* Si2Ti (Cmcm), C bound to the Si vacancy, energetically preferred Si site, 2 Si and 2 Ti in the coordination shell of C: RPBE on rescaled r²SCAN geometries (remark: not checked against measurements) ZPE-uncorrected E_bind(C_i–vacancy) with attraction taken as positive 1.00 eV, C–vacancy binding energy (relative to interstitial C, positive for attraction, with r2SCAN ZPE correction) 1.05 eV